compound	symmetry	theory	binding energy of a hydrogen-like donor [meV]	orbital radius of a hydrogen-like donor [Å]	static permittivity that screens a point charge
Ba$_{2}$Zn(BO$_{3}$)$_{2}$	C2/m	r2SCAN	62.61	8.8	13.4
Na2ScInS4	P2/m	r2SCAN+rVV10	58.5	9.0	13.6
Be$_{2}$SnSiAs$_{4}$	I-4	r2SCAN	30.5	19.4	12.1
Ba$_{3}$SnSe$_{3}$S	R3m	r2SCAN+rVV10	24.7	21.4	13.6